Calculated properties

O-site F dopant in low-density a-InGaZnO$_4$ (5.24 g/cc), oxygen site, original nearest neighbors: Ga 1.87 Å, In 2.11 Å, In 2.15 Å
functional: HISS
remark: a learned potential made the glass; not checked against measurements; one site in one model; one of its charges may have a lower form; it settled at another place or with other bonds; in a larger cell the conduction band may take its electrons
transition level ε(+/−) measured down from the CBM: -0.55 eV

gaseous AlMe2Br, name: bromodimethylaluminium
functional: G0W0@ωB97X-D3(BJ)//ωB97X-D3(BJ)
remark: not checked against measurements
binding energy of the occupied level numbered 8 from the HOMO, degenerate sets counted once: 23.6 eV

MgAl$_2$O$_4$ glass, one H2O molecule, static, min.-energy site, 1 cell, d(center–nearest atom) = 2.02 Å in pristine glass, min. contact d(H···O) = 1.50 Å
functional: r2SCAN+rVV10
remark: a learned potential made the glass; bonds of the glass change; for the intact gas, which may also react with the glass
atoms-in-molecules (AIM) net molecular charge: -0.06 e
r$_{max}$ (longest bond in the molecule): 1.031 Å
maximum displacement d$_{max}$ of any glass atom: 0.43 Å
strain energy E$_{strain}$ of the host glass: 0.60 eV

amorphous In-Ga-Zn-O (In:Ga:Zn = 10:1:1), O atom (neighbours Ga at 2.06 Å (which has 4 O), In at 2.18 Å (5 O), In at 2.18 Å (6 O), In at 2.21 Å (6 O); 3.72 Å from the defect) at an O vacancy holding one H (charge -1; as H on metal; the missing O was bonded to 4 In; nearest metals In at 2.0 Å, In at 2.5 Å, In at 2.5 Å, Ga at 2.7 Å and In at 3.2 Å)
functional: LAK on r2SCAN geometries
remark: such values missed their lab check; a learned potential made the glass; it may ionize in a larger cell; metals trap two of the electrons, and in HSE06 such forms are almost never as stable as charge +1; includes a lasting rearrangement of the glass
¹⁷O quadrupole coupling constant (C_Q): -1.80 MHz
asymmetry η$_Q$ of the quadrupole coupling tensor: 0.61